Computed values

formula	symmetry	case	method	remark	result
Cu2AgCl4	P-42m	-	AM05	doubtful: the average over energy may be far from the value at the Fermi level itself, and can even change the other way	near-Fermi-level density of states (DOS, window half-width ≈ 0.2 eV) 1.101 states/eV per atom
Ni3Co6NbTi2	R3m	-	SevenNet-l3i5 (machine-learned potential)	-	K0 182 GPa
xenon (Xe)	Im-3m	-	HSEsol	-	average electron effective mass 0.45 m₀
MoTaCr2C4	Pmm2	uniaxially strained by +0.75% along [010]	DFT-r2SCAN	-	mean atomic volume 9.7 Å³ per atom
ZrHf3S8	C2/m	-	r²SCAN+D3(BJ)	-	mean atomic volume 22.8 Å³ per atom
CoPuC2	Amm2	(001)-plane biaxial strain: +1.5%	DFT-PBEsol	-	near-Fermi-level density of states (DOS, window half-width ≈ 0.2 eV) 1.796 states/eV per atom; mean magnitude of the group velocity on the Fermi surface 0.801 10⁵ m/s; spin polarization near the Fermi level 86.86 %; highest spin moment of any atom 4.365 Bohr magnetons; strain-induced change in total energy 4.235 meV per atom; average of the two in-plane principal stresses (tension taken as positive) 3.796 GPa
Au2AsPS8	P-4	-	TM	-	E_form 0.00 eV per atom
KScTe2	R-3m	on the lattice of RbScTe2	HSE12	-	theoretical bandgap 1.90 eV
Mn2Cu2NiO6	R3	-	DFT-PBEsol	-	highest spin moment of any atom 2.692 Bohr magnetons
CuNi	Pm-3m	-	DFT-r2SCAN	-	E_form 0.12 eV per atom
PdCsO6Br	P312	(11-20)-plane biaxial strain: +2.25%	vdW-DF-cx	-	strain-induced change in total energy 4.606 meV per atom; average of the two in-plane principal stresses (tension taken as positive) 2.056 GPa
copper zinc tin sulfide (Cu2ZnSnS4)	Fmm2	-	evGW0@r²SCAN	-	theoretical bandgap 0.65 eV